Computed values

r2SCAN on HSE06 geometries run on GaN, Ca-Sc pair (CaGa–ScGa), charge +1, spin 1, about Cs symmetry, nucleus: Ga with 4 N at 1.93 to 1.96 Å, 1.96 Å from the atom with the most spin, mean of 2 alike (remark: the isotropic part lacks core polarization; in a test radical the isotropic part was over 25% off the all-electron value) finished: isotropic hyperfine parameter a(⁶⁹Ga) = -45.3 MHz, ⁶⁹Ga anisotropic hyperfine parameter b (A∥ = a + 2b) = 1.33 MHz
HSE06 (relaxed in HSE06) run on interstitial H in non-crystalline In-Ge oxide of metal ratio In:Ge = 5:1, 155-atom cell, configuration 3 (remark: a learned potential made the glass; the activation energy is too high, to judge by measurements on In-Ga-Zn oxides) finished: percolation threshold energy for long-range hopping above the most stable site, charge state +1 = 1.25 eV